Q: What does transition-state theory with Eckart tunneling on ωB97M-V//ωB97X-D3(BJ) give for the gas-phase reaction WCl5 + Si(OH)2(OSiH3)2 → W(OSi(OH)(OSiH3)2)Cl4 + HCl (second reactant: a molecular model of a geminal silanol; surface modeled: silica) (remark: not checked against measurements; overstated, as the saddle lies below the reactants; strong spin-orbit coupling is left out)?
A: The log10 of the reaction probability per collision (100 °C, high-pressure limit) is -4.7, the log10 of the reaction probability per collision (200 °C, high-pressure limit) is -5.2, the log10 of the reaction probability per collision (300 °C, high-pressure limit) is -5.5 and the log10 of the reaction probability per collision (400 °C, high-pressure limit) is -5.7.

Q: What does r2SCAN+rVV10 give for Cl-covered Ni(111) at a coverage of 19.2 Cl atoms/nm², starting from the clean surface (0.62 nm² cell) (remark: a lower structure may exist; a rebuilt layer, which a real surface needn't reach; from a provisional projection)?
A: The mean ICOHP of the intact back bonds to Ni before the modification (surface Ni bonded to 2 Cl of the added atoms) is -1.06 eV and the mean ICOHP of the intact back bonds to Ni after the modification (surface Ni bonded to 2 Cl of the added atoms) is -0.97 eV.